Computed values

A (001) slab of antimony trisulfide in P-1, #2 (S-terminated, with S and Sb beneath) was studied in r²SCAN+rVV10, where its average surface stress (fxx + fyy)/2 (positive in tension) equals -0.1 N/m.
A (20-1) slab of Sr₂MgReO₆ in C2/m, #12 (terminated by a half layer of Mg, with SrO₂ beneath) was studied in r²SCAN, where its average surface stress (fxx + fyy)/2 (positive in tension) equals -0.9 N/m.
A (010) slab of Sn₅Se₇ in C2/m, #12 (Sn₅Se₇-terminated, with Sn₅Se₇ beneath) was studied in r²SCAN+rVV10, where its average surface stress (fxx + fyy)/2 (positive in tension) equals 0.8 N/m.
A (010) slab of Ag₂HgGeS₄ in Pc, #7 (terminated by 2 S, with AgHg beneath) was studied in r²SCAN, where its average surface stress (fxx + fyy)/2 (positive in tension) equals 0.3 N/m.
Within r²SCAN, a (100) slab of Nb₂MoRh in P4/mmm, #123 (terminated by a half layer of MoRh, with 2 Nb beneath) is found to have an average surface stress (fxx + fyy)/2 (positive in tension) of 2.9 N/m.
Within r²SCAN, a (001) slab of LaTa₃O₉ in Pnma, #62 (terminated by 2 Ta, with O beneath) is found to have an average surface stress (fxx + fyy)/2 (positive in tension) of 2.3 N/m.
Within r²SCAN, a (001) slab of barium pernitride in C2/c, #15 (terminated by a half layer of N, with a half layer of N and Ba beneath) is found to have an average surface stress (fxx + fyy)/2 (positive in tension) of -0.4 N/m.
A (110) slab of Bi₃IrO₇ in Cmcm, #63 (terminated by a half layer of Bi, with Bi beneath) was studied in r²SCAN, where its average surface stress (fxx + fyy)/2 (positive in tension) equals 0.4 N/m.
Within r²SCAN+rVV10, a (001) slab of TiTe₄ in P4/mcc, #124 (terminated by a half layer of Te, with Ti beneath) is found to have an average surface stress (fxx + fyy)/2 (positive in tension) of 0.0 N/m.
Within r²SCAN+rVV10, the (101) surface of orthorhombic Sb2Se3 in Pnma (ending in Se over Se) is found to have an average surface stress (fxx + fyy)/2 (positive in tension) of 0.2 N/m.
A (10-2) slab of Ge₃SbSe₆ in P2₁/m, #11 (Se-terminated, with SbSe₂ beneath) was studied in r²SCAN+rVV10, where its average surface stress (fxx + fyy)/2 (positive in tension) equals 0.0 N/m.
A (110) slab of YNi₄Al₈ in I4/mmm, #139 (terminated by a half layer of YNi₂, with 2 Al beneath) was studied in r²SCAN, where its average surface stress (fxx + fyy)/2 (positive in tension) equals 1.3 N/m.
A (11-20) slab of Chevrel-phase LaMo₆Se₈ (terminated by a half layer of Se, with a half layer of Se and Mo beneath) was studied in r²SCAN, where its average surface stress (fxx + fyy)/2 (positive in tension) equals 0.9 N/m.
Within r²SCAN, a (001) slab of La₂Ru₂Ga₃ in P-1, #2 (terminated by a half layer of Ga, with Ru beneath) is found to have an average surface stress (fxx + fyy)/2 (positive in tension) of 1.4 N/m.
A (001) slab of Pb₂As₃O₆Br in P2₁/m, #11 (Br-terminated, with As beneath) was studied in r²SCAN, where its average surface stress (fxx + fyy)/2 (positive in tension) equals 0.0 N/m.
Within r²SCAN, a (20-1) slab of KTi₅Se₈ in C2/m, #12 (terminated by a half layer of K, with Se beneath) is found to have an average surface stress (fxx + fyy)/2 (positive in tension) of 0.1 N/m.